Computed values

compound	symmetry	method	remark	mean electron effective mass [electron masses]
H6O2ICl	R3m	PBEsol+D3(BJ)	-	0.36
Rb₂AuCuSe₂	C2/m	r²SCAN+D3(BJ)-ATM	-	0.43
CaSn₂Se₃	Immm	AM05	-	0.17
Mg₃BeH₄F₄	C2	PBEsol	doubtful	0.95
Mg₃CdSSeTe₂	Cm	rev-vdW-DF2	-	0.18
AgNa₂LaI₆	R3	PBEsol	doubtful: two programs disagree under PBEsol	1.08
RbNaBr₂	R3̄m	PBEsol	-	0.34
Cs₂HgIBr₃	Immm	PBEsol	-	0.53
K2Li2ThO4	C2/m	HSE06	-	0.57
Ca4AsS2Cl	I4/mmm	WC	doubtful	0.40
SrSiN2	I-42d	LDA	-	1.03
SrPtH2	R-3m	SCAN+rVV10	-	0.33
In₄AlAs₂Sb₃	Cm	r²SCAN	doubtful: the gap is so narrow that the bands may be inverted	0.02
MgSnPAs	I2₁2₁2₁	TASK	-	0.21
Cs2ZnGeTe4	I-42m	vdW-DF-C09	-	0.33
Rb₄OBrI	I4mm	SCAN+rVV10	-	0.37